DFT results

Calculations on adsorbed CH on Rh(111) with preadsorbed CHC at 4.0 per nm² (1.01 nm² surface supercell) with rev-vdW-DF2 (remark: this method missed its lab check on clean surfaces; the surface itself rearranges) yield a formation energy (against CH4(g) and H2(g)) of 0.61 eV and a change in adsorption energy from the clean surface (positive if weaker) of 0.01 eV.
With r2SCAN+rVV10//rev-vdW-DF2, we obtain for the SiH3 adlayer on the Si-terminated HfSi(210) surface (b < c < a) (1.07 nm² surface supercell) (remark: not checked against measurements) a mean formation energy per adsorbate (0.9 per nm², against SiH4(g) and H2(g)) of -1.08 eV, a mean formation energy per adsorbate (1.9 per nm², against SiH4(g) and H2(g)) of -1.02 eV, a mean formation energy per adsorbate (2.8 per nm², against SiH4(g) and H2(g)) of -1.04 eV, a mean formation energy per adsorbate (3.7 per nm², against SiH4(g) and H2(g)) of -1.07 eV, a mean formation energy per adsorbate (4.7 per nm², against SiH4(g) and H2(g)) of -0.93 eV and a mean formation energy per adsorbate (5.6 per nm², against SiH4(g) and H2(g)) of -0.87 eV.
Calculations on an In atom (bonded to 5 O at 2.07 to 2.22 Å) in amorphous multicomponent oxide with In, Ga and Zn cations in a mole ratio of 1:1:2 (quenched structure 3, no defects) with r2SCAN meta-GGA (remark: such values missed their lab check, which had only other elements; a learned potential made the glass) yield a quadrupole coupling C_Q of ¹¹⁵In of -165 MHz and a field-gradient asymmetry η of 0.46.
With rev-vdW-DF2, we obtain for SF6 adsorbed on TiN(111), with a full layer of O in the places of the next N (coverage 1.08 per nm², reacted: split into SF4 (on Ti) and 2 × F (on Ti), 2 S-F bonds opened) (remark: not checked against measurements; an idealized termination; other products may be lower) a reactive adsorption energy from the gas (negative if exothermic) of -3.30 eV.
With HSE06 on r2SCAN geometries, we obtain for tungsten diffusion via vacancies in Ti2CN in #141 (ordered-alloy cell, substitutional defect at Ti as a complex with a Ti monovacancy) (remark: not checked against measurements; a hybrid on so coarse a k-mesh is unreliable in a metal; activation energies built on it missed their lab check) a migration barrier (along [100]) of 4.97 eV and a top of the highest hop in which the guest moves (above the lowest guest-vacancy pair) of 4.97 eV.
Calculations on the reaction Ru(acac)3* + O* → Ru(acac)2* + CH3C(O)2CHC(CH3)O* on Ru(10-15) (acac: acetylacetonate) with harmonic transition-state theory on r2SCAN+rVV10//rev-vdW-DF2 (remark: the same calculation in rev-vdW-DF2 missed its lab check on barriers; the saddle is only one stage's, and another may be higher; the barrier may be far too high, as the path may not begin at the reactant's lowest pose; DFT didn't follow the whole path) yield a log10 of the forward rate constant in s⁻¹ (200 °C, per site at unit coverages) of -10.8, a log10 of the forward rate constant in s⁻¹ (300 °C, per site at unit coverages) of -6.8, a log10 of the forward rate constant in s⁻¹ (400 °C, per site at unit coverages) of -4.0 and a log10 of the backward rate constant in s⁻¹ (300 °C, per site at unit coverages) of -13.7.
Calculations on the band of the Si-O stretch of OH bonded to Si (mixed with the motion of the slab's own bonds; bend of OH bonded to Si; one mode per cell) at the reacting site before the step O-HfCl3* + H2S → O-HfCl2(SH)* + HCl (earlier: HfCl4 binds at O-H and loses Cl as HCl) on α-cristobalite SiO2(101) with 4.9 single silanols per nm² (1.6 nm² cell) with rev-vdW-DF2 (remark: not checked against measurements) yield an infrared intensity (per cell, field normal to the surface) of 1.2 km/mol.
With harmonic transition-state theory on optB88-vdW//rev-vdW-DF2, we obtain for the reaction Co(iPr-dad)2* → Co(CH3CH(CH3)NCHCNCH(CH3)CH3)(iPr-dad)* + H* on Co/Si-terminated CoSi(100) (iPr-dad: 1,4-diisopropyl-1,4-diazabutadiene) (remark: the same calculation in rev-vdW-DF2 missed its lab check on barriers) a log10 of the backward rate constant in s⁻¹ (300 °C, per site at unit coverages) of -9.2 and a log10 of the reaction probability per collision from the gas (300 °C) of 0.0.
Calculations on wurtzite AlN with Mg on 12.5% of the cation sites and Mo on 4.17% of the cation sites (stress-free, one quasi-random Al40Mg6Mo2N48 cell, single domain) with DFT-LDA (remark: not checked against measurements) yield a piezoelectric constant e33 of 2.08 C/m², a piezoelectric constant e31 of -0.68 C/m², a piezoelectric constant e15 of -0.31 C/m² and a piezoelectric constant e31,f of a clamped film of -1.54 C/m².
With transition-state theory on HSE06-D3(BJ)//r2SCAN+rVV10, we obtain for H2 adsorbed on a full inhibitor layer of acetic acid (bound by AcOH + OH* → C2H3O2* + H2O; 4.5 per nm²) on hydroxylated monoclinic ZrO2(-111), with 4.5 bridging OH per nm² (1.33 nm² cell) (remark: r2SCAN+rVV10 missed its lab check on layers' densities and losses) a Arrhenius activation energy of molecular desorption (250 °C) of 0.12 eV, a log10 of the rate constant of molecular desorption in s⁻¹ (150 °C) of 12.4, a log10 of the rate constant of molecular desorption in s⁻¹ (250 °C) of 12.7, a log10 of the rate constant of molecular desorption in s⁻¹ (350 °C) of 12.9 and a log10 of the rate constant of molecular desorption in s⁻¹ (450 °C) of 13.0.
Calculations on gaseous Cu(acac)(PH3)⁺ (doublet, cation of: (acetylacetonato)(phosphine)copper) with ωB97X-D3(BJ) yield a zero-point energy of 3.854 eV.
With HSE06 hybrid DFT, we obtain for O vacancy in amorphous In–Ga–Zn–O with a cation ratio In:Ga:Zn of 1:3:2 (mean over 3 sites with 1 In + 1 Ga + 1 Zn around the O site, Fermi level at the conduction band minimum, against ½O2) (remark: a learned potential made the glass; not checked against measurements) a formation energy (charge 0) of 3.54 eV.
Calculations on an unsupported nanowire of diameter 1.33 nm with its axis along [111], made of IrAl in #221 (wire stoichiometry Al27Ir27, 54 atoms in the 1D unit cell) with PBEsol + non-self-consistent spin-orbit coupling on rescaled r2SCAN geometries (remark: functionals differ widely on its moments; its moments gain little, and may vanish with more k-points) yield a density of states at the Fermi level of 0.555 states/(eV atom).
With ωB97M-V//PBE0-D3(BJ), we obtain for the gas-phase reaction Mg(EtCp)2 + HF → Mg(EtCp)F + EtCpH (remark: not checked against measurements; the saddle lies below the separated products; the reactants first form a complex; the barrier from the reactants' complex may be much higher) an activation enthalpy at 298 K (one step, from separated reactants) of -30.1 kJ/mol, a Gibbs energy of activation at 298 K and 1 bar (one step, from separated reactants) of 11 kJ/mol, a Gibbs energy of activation at 500 K and 1 bar (one step, from separated reactants) of 40 kJ/mol and a Gibbs energy of activation at 700 K and 1 bar (one step, from separated reactants) of 69 kJ/mol.
Calculations on InMe3 adsorbed on bare Co(0001) (coverage 1.19 per nm², reacted: split into InCH3 (on Co) and 2 × CH3 (on Co), 2 In-C bonds opened) with vdW-DF2 yield a shortest bond from adsorbate In to surface Co of 2.60 Å.
With ωB97M-V//PBE0-D3(BJ), we obtain for gaseous TaBr5 (p = 10 Pa, p(N2) = 100 Pa) (remark: not checked against measurements) a log10 of the equilibrium fraction of formula units that are monomers (100 °C) of 0.0, a log10 of the equilibrium fraction of formula units that are monomers (200 °C) of 0.0, a log10 of the equilibrium fraction of formula units that are monomers (300 °C) of 0.0 and a log10 of the equilibrium fraction of formula units that are monomers (400 °C) of 0.0.
Calculations on Si migration by the interstitial mechanism in wurtzite AlN in P63mc (path: the lowest for long-range travel within one plane, charge 0) with DFT (PBEsol) (remark: a rival form or path lies close; not checked against measurements) yield a migration volume (positive if pressure raises the barrier) of -1.9 Å³, a slope of the migration barrier with tensile biaxial strain in the (001) plane of 93 meV/%, a slope of the migration barrier with tensile strain under uniaxial stress along [100] (minimum over orientations) of -41 meV/% and a slope of the migration barrier with tensile strain under uniaxial stress along [100] (maximum over orientations) of 115 meV/%.
With PBEsol on r2SCAN geometries, we obtain for shear displacement of 1/2[11-1] across the (112) slip plane in RuSi in #221 (remark: not checked against measurements) a fault energy after the whole slip (relaxed only along the normal) of 1862 mJ/m².
With r2SCAN meta-GGA, we obtain for an O atom (bonded to 2 In and 1 Ga; 3.26 Å from the defect) at interstitial H (charge +1; as a hydroxyl; nearest metals In at 2.6 Å, In at 2.6 Å, In at 2.8 Å, Ga at 3.3 Å and In at 3.3 Å) in amorphous InGaZnO4 (remark: such values missed their lab check; a learned potential made the glass) a quadrupole coupling C_Q of ¹⁷O of 3.35 MHz and a field-gradient asymmetry η of 0.69.
Calculations on a trilayer slab of one MoSe2 layer beneath two WSe2 layers with atomic planes in the sequence AbA CaC AbA (anion positions in capital letters, lowest plane first, strained to remove the lattice mismatch) with DFT-LDA (remark: not checked against measurements; the LDA lacks long-range dispersion) yield an interlayer binding energy (per interface) of 12.60 meV/Å².
Calculations on the aqueous conversion of [Ni(C3H4N2)(OH)(H2O)4]⁺ (octahedral, triplet, ligand bound by 1 ring N, protonated at ring N) to [Ni(C3H3N2)(H2O)5]⁺ (octahedral, triplet, ligand bound by 1 ring N) (balanced by liquid water; ligand, in any protonation state: pyrazole) with LC-ωPBE-D3(BJ)/SMD//B3LYP-D4 with no outer waters (remark: not checked against measurements) yield a standard Gibbs energy change at 25 °C of 0.5 kJ/mol.
Calculations on an O atom (bonded to 1 Ga and 2 Zn; 3.08 Å from the defect) at an O vacancy (charge 0; the missing O was bonded to 1 In, 1 Ga and 1 Zn; nearest metals In at 1.9 Å, Zn at 2.0 Å, Ga at 2.0 Å, Zn at 3.2 Å and Zn at 3.3 Å) in amorphous In-Ga-Zn oxide (In:Ga:Zn = 1:1:4) with HSE06 on r2SCAN geometries (remark: such values missed their lab check; a learned potential made the glass; it may ionize in a larger cell) yield a quadrupole coupling C_Q of ¹⁷O of 5.48 MHz.
Calculations on the conversion of MoO2Cl2(g) + 2 SiCl4(g) + 7 H2(g) into MoSi2(s) + 10 HCl(g) + 2 H2O(g) with r2SCAN+rVV10//rev-vdW-DF2 (remark: this method missed its lab check, putting depositions too far uphill) yield an electronic reaction energy of 5.12 eV, a reaction free energy with each gas at 1 bar (200 °C) of 3.80 eV, a reaction free energy with each gas at 1 bar (300 °C) of 3.45 eV and a reaction free energy with each gas at 1 bar (400 °C) of 3.10 eV.
With r2SCAN meta-GGA, we obtain for a free-standing 1.09 nm diameter [110] nanowire of Ta in Im-3m (24 atoms per repeat) (remark: not checked against measurements; magnetic here, unlike the bulk, perhaps spuriously) an excess energy over the bulk crystal (0 K) of 1.194 eV/atom and an excess energy per nominal surface area (0 K) of 2.87 J/m².
With RPA+rSE@PBEsol//r2SCAN+rVV10, we obtain for HfCl4 adsorption on Si(100)-2×1 with a single Cl on each atom of every dimer (molecular adsorption, coverage 0.85 nm⁻²) (remark: not checked against measurements) an adsorption energy (negative if bound) of -0.34 eV.
Calculations on a polar o-phase (Pca21) Hf0.5Zr0.5O2 (001) film with 6 layers of metal ions and vacuum on both sides (polar axis c, Hf and Zr in alternate planes, 1×2 cell, with 2 × (OH⁻ added on the positive face and H⁺ added on the negative face), doped with 1 La for Hf and 1 interstitial H per 53 Å² cell, dopants in the outermost cation layer at the polarization's negative face) with r2SCAN on r2SCAN+rVV10 geometries (remark: the same calculation in r2SCAN+rVV10 missed its lab check; includes a lasting rearrangement of the host with the dopants in the middle) yield a segregation energy from the film's middle (negative if favorable) of -2.203 eV per La.
Calculations on w-Ga0.75Sc0.25N:Gd with Gd at 4.17% of cation sites (no applied stress, one SQS realization with cell contents Ga34Sc12Gd2N48, uniformly poled (one domain)) with r2SCAN meta-GGA (remark: not checked against measurements) yield a piezoelectric constant e33 of 1.57 C/m², a piezoelectric constant e31 of -0.50 C/m², a piezoelectric constant e15 of -0.26 C/m² and a piezoelectric constant e31,f of a clamped film of -1.24 C/m².
With scalar-relativistic LDA, we obtain for an isolated neutral He–Rb atom pair (vs. E_cm, classical scattering on the repulsive part of V(r), lowest state found) (remark: not checked against measurements) a momentum-transfer cross section (at 100 eV) of 1.67 Å², a momentum-transfer cross section (at 300 eV) of 0.788 Å², a momentum-transfer cross section (at 1000 eV) of 0.287 Å² and a momentum-transfer cross section (at 3000 eV) of 0.0997 Å².
Calculations on a Cl atom (in AlCl2; bonded to Al, and to Ru of the surface) of reacted AlCl3 (split into AlCl2 (on Ru) and Cl (on Al and Ru)) on RuAl(110) (clean surface) (1.00 nm⁻² coverage) with r2SCAN+rVV10 (remark: other products may be lower) yield a bond length Cl-Al of 2.23 Å, a bond length Cl-Ru (to the surface) of 2.51 Å and a height above the adsorbate-free surface's top heavy atom of 2.6 Å.
Calculations on the reaction Si(CH3)2(N(C(CH3)(NCH3))(CH3))* → Si(CH3)(N(C(CH3)(NCH3))(CH3))* + CH3* on Ir(111) with harmonic transition-state theory on RPBE//rev-vdW-DF2 (remark: only an estimate, as no saddle converged) yield a log10 of the forward rate constant in s⁻¹ (200 °C) of 6.3, a log10 of the forward rate constant in s⁻¹ (300 °C) of 7.4, a log10 of the forward rate constant in s⁻¹ (400 °C) of 8.1 and a log10 of the backward rate constant in s⁻¹ (300 °C, per site at unit coverages) of 1.7.
With B2GP-PLYP-D3(BJ)//ωB97X-D3(BJ), we obtain for the gas-phase dissociative electron attachment e⁻ + Hf(NMe2)3(NEtMe) → Hf(NMe2)3⁻ + NEtMe (remark: not checked against measurements) a thermochemical threshold energy at 0 K of 4.00 eV.
Calculations on the reaction Zn(SCH3)* + F* → Zn vacancy + ZnF(SCH3)(g) at a top Zn atom (originally bonded to 4 F and 1 O) on fluorinated (10-10)-oriented wurtzite ZnO, fluorine areal density 11.9×10¹⁴ cm⁻² (surface unit cell of 1.34 nm²) with HSE06-D3(BJ)//r2SCAN+rVV10 (remark: not checked against measurements; the surface is metastable, as it has a lower form) yield a desorption energy of the etch product of 3.06 eV.